Calculated properties

ScSnS2Br [Pnma, orthorhombic] was studied in hybrid DFT (HSE06), where its calculated band gap equals 2.49 eV.